Computed values

Q: What does hybrid DFT (HSE06) give for a Rh-on-Co substitution (Rh_Co) in delafossite PdCoO2 (site fraction 1/7)?
A: The density of states within about 0.4 eV of the Fermi energy is 0.088 states/eV per atom.

Task: estimate the HSEsol result for Sb substituting for Te in Ag2HgGeS2Te2 [Fmm2] (1 in 8).
Answer: density of states within about 0.4 eV of the Fermi energy 0.097 states/eV per atom

Task: estimate the hybrid DFT (HSE06) result for a Hf-on-Ti substitution (Hf_Ti) in TiRhZn [P-3m1] (site fraction 1/12).
Answer: density of states within about 0.4 eV of the Fermi energy 0.393 states/eV per atom

Task: estimate the hybrid DFT (HSE06) result for a neutral Sb interstitial in SrPdSb [P63/mmc] (24-atom cell) (remark: doubtful).
Answer: density of states within about 0.4 eV of the Fermi energy 0.260 states/eV per atom

Q: What does DFT (PBEsol) give for Zr substituting for Nb in Li3LaNb4O12 [Im-3] (1 in 8)?
A: The density of states within about 0.4 eV of the Fermi energy is 0.178 states/eV per atom.

Task: estimate the DFT (PBEsol) result for Ir4NbSn7 [Immm] (short dopant–dopant distance).
Answer: density of states within about 0.4 eV of the Fermi energy 0.380 states/eV per atom

Q: What does DFT (r2SCAN) give for Ge substituting for Ga in Hf2Cu2Ga [P4/mbm] (1 in 6)?
A: The density of states within about 0.4 eV of the Fermi energy is 0.505 states/eV per atom.

Task: estimate the DFT (r2SCAN) result for LaPd [Pnma].
Answer: density of states within about 0.4 eV of the Fermi energy 0.716 states/eV per atom

Task: estimate the AM05 result for LiCa5Zn5Sn [Imm2].
Answer: density of states within about 0.4 eV of the Fermi energy 0.532 states/eV per atom

Q: What does DFT (r2SCAN) give for MoMnCo6 [Amm2] (remark: doubtful: the cells may be in different spin or electronic states, so their differences needn't come from the stated change)?
A: The density of states within about 0.4 eV of the Fermi energy is 1.082 states/eV per atom.

Task: estimate the HSE12 result for Pt2Al [Pnma].
Answer: density of states within about 0.4 eV of the Fermi energy 0.258 states/eV per atom

Q: What does DFT (PBEsol) give for a neutral Al vacancy defect (Vac_Al) (next to 6 Al, 4 Co and 4 Ru) in Ru2Co3NiAl6 [Pmmm] (supercell size: 24 atoms)?
A: The density of states within about 0.4 eV of the Fermi energy is 0.703 states/eV per atom.

Task: estimate the hybrid DFT (HSE06) result for neutral interstitial H (H_i) in MgFeCr4O8 [Imm2] (supercell size: 28 atoms).
Answer: density of states within about 0.4 eV of the Fermi energy 0.001 states/eV per atom, net spin magnetic moment per cell 7 μ_B and largest on-site spin moment 3.397 μ_B

Q: What does WC give for Re substituting for Nb in A15 Nb3Si [Pm-3n] (1 in 24)?
A: The density of states within about 0.4 eV of the Fermi energy is 1.009 states/eV per atom.

Task: estimate the HISS result for Sc3RuGa2Zn3 [P-62m].
Answer: density of states within about 0.4 eV of the Fermi energy 0.571 states/eV per atom

Q: What does EV93 give for a neutral Ti vacancy in TiMo2SiC4 [P3m1] (32-atom cell)?
A: The density of states within about 0.4 eV of the Fermi energy is 0.320 states/eV per atom.

Task: estimate the r²SCAN+rVV10 result for a Ga-on-Zn substitution (Ga_Zn) in MgZnSn [Cmc2_1] (site fraction 1/8).
Answer: density of states within about 0.4 eV of the Fermi energy 0.260 states/eV per atom

Task: estimate the DFT (LDA) result for a Pb-on-Mo substitution (Pb_Mo) in MoN [P3m1] (site fraction 1/18).
Answer: density of states within about 0.4 eV of the Fermi energy 0.532 states/eV per atom

Q: What does hybrid DFT (HSE06) give for a neutral O interstitial in W2P3 [C2/m] (30-atom cell)?
A: The density of states within about 0.4 eV of the Fermi energy is 0.272 states/eV per atom.

Q: What does hybrid DFT (HSE06) give for Y4Au3Al [Pmm2]?
A: The density of states within about 0.4 eV of the Fermi energy is 0.637 states/eV per atom.

Q: What does rMS-RPBEl give for HfZr4Al [Amm2]?
A: The density of states within about 0.4 eV of the Fermi energy is 0.908 states/eV per atom and the enthalpy of mixing ΔH_mix from the P-62m end members Hf5Al and Zr5Al is 0.803 meV per atom.

Q: What does r²SCAN+rVV10 give for CoNi3Cu4 [Cmm2]?
A: The density of states within about 0.4 eV of the Fermi energy is 0.848 states/eV per atom, the electron spin polarization in an energy window around EF is -56.79 % and the largest on-site spin moment is 1.955 μ_B.

Q: What does rev-vdW-DF2 give for a B-on-C substitution (B_C) (site 1 of 4) in ordered Hf0.875Ti0.125C [P4/mmm] (site fraction 1/16)?
A: The density of states within about 0.4 eV of the Fermi energy is 0.170 states/eV per atom.

Task: estimate the r²SCAN+rVV10 result for Y4ON [F222].
Answer: density of states within about 0.4 eV of the Fermi energy 0.682 states/eV per atom

Task: estimate the hybrid DFT (HSE06) result for Zr4NbGa3 [I4/mcm].
Answer: density of states within about 0.4 eV of the Fermi energy 0.761 states/eV per atom

Q: What does r²SCAN+SOC give for a Ru-on-Pd substitution (Ru_Pd) in Cu3Au-type PdCu3 (site fraction 1/8)?
A: The density of states within about 0.4 eV of the Fermi energy is 0.480 states/eV per atom.

Task: estimate the r²SCAN+SOC result for a neutral Ti vacancy defect (Vac_Ti) (next to 2 C and 4 N) in Ti3NbC2N2 [Cmmm] (supercell size: 32 atoms).
Answer: density of states within about 0.4 eV of the Fermi energy 0.286 states/eV per atom

Q: What does hybrid DFT (HSE06) give for a neutral N-on-P antisite (N_P) in Ga4N2PAs [Cm] (supercell size: 32 atoms)?
A: The density of states within about 0.4 eV of the Fermi energy is 0.052 states/eV per atom.

Q: What does hybrid DFT (HSE06) give for a Si-on-Ga substitution (Si_Ga) (4-fold site) in Ca2AgGa3Al4 [C222] (site fraction 1/9)?
A: The density of states within about 0.4 eV of the Fermi energy is 0.214 states/eV per atom.

Q: What does DFT (PBEsol) give for anti-ThCr2Si2-type La2BiO2?
A: The density of states within about 0.4 eV of the Fermi energy is 0.170 states/eV per atom.

Q: What does r²SCAN+rVV10 give for Mo5Cr3N8 [P3m1]?
A: The density of states within about 0.4 eV of the Fermi energy is 0.524 states/eV per atom.

Task: estimate the OFR2 result for Zr2Mo3Si4 [P21/c].
Answer: density of states within about 0.4 eV of the Fermi energy 0.582 states/eV per atom